Simulation summary

Al9Pd2Sr (space group I41/amd, tetragonal), (101) surface plane, terminated by 2 Al, with 2 Al and 3 Al beneath
functional: r2SCAN
work function Φ: 4.12 eV